First-principles data

At the r2SCAN+rVV10 level, NiPtBi2 [P-3m1] shows a formation energy per atom of -0.1 eV per atom.
At the DFT-PBEsol level, CoPt3Cu8Al2 [Pm] shows a formation energy per atom of -0.1 eV per atom.
According to DFT (r2SCAN), Ru4Rh3 [P6_3/m] has a formation energy per atom of 0.0 eV per atom.
According to hybrid DFT (HSE06), Mo7WCr [Fmm2] has a formation energy per atom of 0.1 eV per atom.
At the DFT-PBEsol level, Ta4InC3 [P6_3/mmc] shows a formation energy per atom of -0.6 eV per atom.
According to rVV10, an isolated sheet of Hf3Te2 [I4/mmm] (number of layers: 1) has a formation energy per atom of -0.4 eV per atom.
According to DFT (LDA), ordered MoS0.5Se1.5 [Pm] (remark: doubtful: it includes the strain energy of another functional's geometry) has a formation energy per atom of -0.7 eV per atom.
At the DFT (LDA) level, Ti3RhCo4Ir4 [P2/m] (remark: doubtful: it includes the strain energy of another functional's geometry) shows a formation energy per atom of -0.5 eV per atom.
According to OFR2, La2Ru4Al3InB2 [I4mm] has a formation energy per atom of -0.6 eV per atom.
At the MACE-MPA-0 (machine-learned potential) level, ordered Hf1.5Ti0.5MoC2N [C2] shows a formation energy per atom of -0.9 eV per atom.
At the BLYP level, Nb3IrPt2 [P4/mmm] (remark: doubtful: it includes the strain energy of another functional's geometry) shows a formation energy per atom of -0.6 eV per atom.
At the DFT (LDA) level, InAlBSb3 [Cm] (remark: doubtful: it includes the strain energy of another functional's geometry) shows a formation energy per atom of 0.2 eV per atom.